Computed values

- tetragonal trinickel phosphide (100)/monoclinic boron carbide (010): r2SCAN+rVV10 (remark: this method failed a lab check: work of separation) work of separation 3.74 J/m²
- cubic Laves phase NdMg₂(100)/tetragonal CoPt(001): r2SCAN+rVV10 work of separation 3.67 J/m², shortest distance across 2.61 Å, contact potential -2.24 eV